NaSbTe2 [R3m, rhombohedral]
functional: r²SCAN
atomic volume: 32 Å3/atom